Experiment gives Ca2SiO4 (form I, monoclinic, P21/c) a density of 3.27 g/cm³.
Task: estimate the DFT (r2SCAN) result for Ca2SiO4 (P21/m, #11).
Answer: density 3.124 g/cm³, mean distance to the nearest neighbour 1.820 Å, lattice constant a 5.307 Å, lattice constant b 6.992 Å, lattice constant c 5.474 Å and β of the conventional cell 115.6 °

Q: What does hybrid DFT (HSE06) give for Mg2Si2PSb3 (C2)?
A: The density is 3.797 g/cm³, the mean distance to the nearest neighbour is 2.459 Å, the lattice constant a is 12.77 Å, the lattice constant b is 6.270 Å, the lattice constant c is 6.155 Å and the β of the conventional cell is 117.2 °.

Q: What does DFT (r2SCAN) give for Au3SbSe4 (I-42m, #121)?
A: The density is 7.912 g/cm³, the mean distance to the nearest neighbour is 2.589 Å, the lattice constant a is 6.011 Å, the lattice constant c is 11.95 Å and the mean distance from Au to its 4 nearest neighbours is 2.583 Å.

Q: What does hybrid DFT (HSE06) give for Cu2CdSiSeSTe2 (P1, #1)?
A: The density is 5.382 g/cm³, the mean distance to the nearest neighbour is 2.366 Å, the lattice constant a is 5.877 Å, the lattice constant b is 5.897 Å, the lattice constant c is 6.925 Å and the mean distance from S to its 4 nearest neighbours is 2.354 Å.